Calculated properties

compound, space group, system, method, remark, result
Mg2Y2Rh4SnSi3, C2/m, -, HISS, doubtful: it includes the strain energy of another functional's geometry, relative energy E_rel (reference: Cm ordering) 9.543 meV/atom
tetragonal MnIr3Al2, "P4/mmm, tetragonal", -, r2SCAN, not the ground state, average volume per atom 13.7 Å³/atom
Mn3IrRhSe8, Cm, at 4 GPa, r2SCAN, not the ground state, magnetic moment 0.81 μB per atom
monoclinic V3NiO8, "Cm, monoclinic", -, HSE06, -, magnetic moment 0.25 μB per atom
Li2MgNi3H9, P-3m1, -, TM, -, calculated band gap 0.00 eV
B2 PuS, -, -, PBEsol, doubtful, maximum spin magnetic moment on a single atom 5.138 Bohr magnetons
cubic IrTi7, "Fm-3m, cubic", -, PET-OMAD-S (machine-learned potential), -, average volume per atom 15.9 Å³/atom
orthorhombic Sr2InBi5, "Cmmm, orthorhombic", -, PBEsol, -, average volume per atom 30.4 Å³/atom